1. Ge (space group Fd-3m), S on Ge's site at the Lomer edge dislocation, Burgers vector 1/2⟨110⟩, line along ⟨110⟩, glide plane (001), core structure: 5/7 ring, one defect per 16.1 Å of line: r2SCAN (remark: the crystal between the cell's cores is strongly sheared) nearest-neighbour distance of S in the bulk, charge state +2 2.53 Å, q_Löwdin(S), bulk, defect charge +2 -0.06 e